Computed values

* Mn at the Rh Σ11 (113) symmetric tilt GB with [1-10] tilt axis (fcc), 0.84 nm² per solute atom: r2SCAN meta-GGA (remark: this method missed its lab check) segregation energy at the most stable site, relative to a substitutional site in bulk Rh (negative = favorable segregation) -0.08 eV